DFT results

HSE06 gives the Mg_{Al}-Mg_{Al} complex in theta-aluminum(III) oxide (q = +1, S = 3/2, 4-fold and 6-fold coordinated Al sites with mean O–Al distances of 1.77 and 1.93 Å, approximate C1 symmetry) a net spin on all the Al atoms of -0.04 electrons, a net spin on all the Mg atoms of -0.01 electrons and a net spin on all the O atoms of 3.06 electrons.